First-principles data

AlGa₃AsSb₃ [Pmm2, no. 25] | TPSS | volume 28 Å³/atom
Cd₄SSe₂Te [R3m, no. 160], biaxially strained by +2% in the (101̄0) plane, cell otherwise fixed | Stillinger-Weber (force field) | lowest optical phonon at the zone centre (negative if imaginary) 43.88 cm⁻¹
CuAsO₄ [I4̄, no. 82] | GGA-PBEsol | hole mass (harmonic mean over directions) 2.466 m_e | shear modulus (Hill average) 27.42 GPa | Young's modulus (Hill average) 67.77 GPa | elastic constant C11 141.9 GPa | elastic constant C12 -29.99 GPa
Cd₂BeO₃ [Imm2, no. 44] | GGA-PBEsol | energy of formation -1.5 eV/atom
Al₂Mg₂CaN₄ [Cm, no. 8] | r2SCAN meta-GGA (remark: without LO-TO splitting) | top optical phonon 795 cm-1
AlAg₆Zn [P6̄m2, no. 187] | MS0 (remark: doubtful: it includes the strain energy of another functional's geometry) | energy of formation -0.1 eV/atom
Ga₂Cr₅Ti [P4̄m2, no. 115] | MACE-MPA-0 (machine-learned potential) | elastic constant C44 100.0 GPa | Poisson's ratio (Hill average) 0.250 | longitudinal speed of sound in a polycrystal 6.587 km/s | transverse speed of sound in a polycrystal 3.802 km/s | elastic Debye temperature 537.8 K
Cd₂PbS₃ [Imm2, no. 44] | r2SCAN meta-GGA | lowest optical phonon at the zone centre (negative if imaginary) 26.89 cm⁻¹ | mean electronic relative permittivity 5.830 | long-wavelength refractive index (mean over directions) 2.414
Al₄N₃P [Pm, no. 6], biaxially strained by +3% in the (001) plane, cell otherwise fixed | GGA-PBEsol | energy relative to the unstrained cell 23.56 meV/atom | mean in-plane stress, positive in tension 9.495 GPa
MoZnO₄ [P2₁/c, no. 14], biaxial ε_∥ = -1.5%, (001) plane | PET-OMAD-S (machine-learned potential) | energy relative to the unstrained cell 0.594 meV/atom | mean in-plane stress, positive in tension -0.244 GPa
Ca2IrH5 [I4mm] | DFT-LDA | calculated band gap 0.7 eV
Lu₄PbBaO₈ [Amm2, no. 38], biaxially strained by +3% in the (001) plane, cell otherwise fixed | r2SCAN meta-GGA | energy relative to the unstrained cell 22.50 meV/atom | mean in-plane stress, positive in tension 7.538 GPa
GaIn₄As₄P [Imm2, no. 44] | GGA-PBEsol | bulk modulus 60 GPa
MgGeN₂ [I4̄2d, no. 122] | PET-OMat-S (machine-learned potential) | shear modulus (Hill average) 80.59 GPa | Young's modulus (Hill average) 203.7 GPa | elastic constant C11 233.2 GPa | elastic constant C12 86.03 GPa | elastic constant C13 121.8 GPa | elastic constant C33 170.3 GPa
CaLiBi [I4/mmm] | OFR2 | density of states within about 0.2 eV of the Fermi level 0.257 states/eV per atom
chalcopyrite InAgS₂ [I4̄2d, no. 122], +1% [100] uniaxial strain | SevenNet-0 (machine-learned potential) | lowest optical phonon at the zone centre (negative if imaginary) 32.77 cm⁻¹
ZnBaTe₂O₇ [Ama2, no. 40], 2.5 GPa | GGA-PBEsol (remark: without LO-TO splitting) | top optical phonon 771 cm-1
Si₂Ge₃C [Imm2, no. 44], +2.25% shear, axes [010] and [100] | DFT-LDA | lowest optical phonon at the zone centre (negative if imaginary) 98.37 cm⁻¹
SnCdN₂ [I4̄2d, no. 122] | PET-OMat-S (machine-learned potential) | volume 16 Å³/atom
Mo2PtNi [Pmm2] | r2SCAN meta-GGA | energy of formation -0.2 eV/atom
NbV2C2 [R-3m] | GGA-PBEsol (remark: without LO-TO splitting) | top optical phonon 645 cm-1
Ta₂HfC₂ [Immm, no. 71] | HSEsol | density of states within about 0.2 eV of the Fermi level 0.237 states/eV per atom | shear modulus (Hill average) 160.2 GPa | Young's modulus (Hill average) 393.2 GPa | Poisson's ratio (Hill average) 0.227 | longitudinal speed of sound in a polycrystal 5.701 km/s | transverse speed of sound in a polycrystal 3.387 km/s
ordered AlP₀.₂₅As₀.₇₅ [Amm2, no. 38] | PET-OMAD-S (machine-learned potential) | volume 22 Å³/atom
Ga₂InYN₄ [I4̄, no. 82], biaxial ε_∥ = -2.4%, (001) plane | HSE06 hybrid DFT | calculated smallest direct gap 2.744 eV